compound; system; theory; remark; result; expt.
NiSi2(110) contact to Si(110) with sulfur substituted for silicon at the interface; incorporated dose: 1.59x10^14 at/cm2; r2SCAN; "an idealized interface; this method failed its lab check"; "interstitial site energy in the bulk-like region of Si, referenced to the main interfacial site 1.26 eV; total energy with the impurity replacing Si in the interior of Si minus that with it at the main interface site 1.32 eV; relative energy when substituting for Si in the 5th Si atomic layer (main interface site = 0) 1.26 eV; dopant energy on the Si lattice site in the third Si atomic layer from the interface, relative to the primary interface site 1.12 eV; substitutional impurity energy in the second atomic plane of silicon, referenced to the principal interface site 0.23 eV; relative energy E_rel on a lattice site in the 1st atomic plane of Si (main interface site taken as zero) 0.00 eV"; -
Co2Si(100) covered by YNi2(100); -; r2SCAN+rVV10; -; "W_sep 3.99 J/m²; shortest film–substrate distance 2.24 angstrom; contact potential difference -1.37 eV"; -
Au on ZnSe(110); -; r2SCAN with HSE06 band edges; "this method failed a lab check: a barrier's change between two contacts on one III–V crystal; this method failed a lab check: a barrier's change between two nitrides or other such compounds on Si or Ge"; "barrier height Φ_Bn 1.13 eV; barrier height Φ_Bp 1.17 eV"; Au on ZnSe: Schottky barrier for electrons 1.36 eV (300 K), Schottky barrier for holes 1.34 eV (interface Fermi level relative to valence band maximum)
V2B3(010) covered by MoP(10-11); -; r2SCAN+rVV10; -; "W_sep 4.98 J/m²; shortest film–substrate distance 2.34 angstrom; contact potential difference 0.34 eV"; -
a-Sr0.6Mg0.4O/4H-SiC; -; r2SCAN; a learned potential made the glass; "density ρ of the insulating film 3.872 g/cm3; relative permittivity of the insulating film at optical frequencies 3.162"; -
R-3m RbErS2(10-14) on Fm-3m PbSe(110); -; r2SCAN+rVV10; -; "W_sep 0.46 J/m²; shortest film–substrate distance 2.95 angstrom; interface dipole -0.82 eV"; -
a-B0.8La0.2O1.5/4H-SiC; -; r2SCAN; a learned potential made the glass; "density ρ of the insulating film 3.041 g/cm3; relative permittivity of the insulating film at optical frequencies 2.579"; -
AgAlSe2(103) deposited on CuAlTe2(103), coincidence cell 3; -; r2SCAN+rVV10; not checked against measurements; "VBM of AgAlSe2 relative to CuAlTe2 -1.05 eV; CBM of AgAlSe2 relative to CuAlTe2 -0.84 eV"; -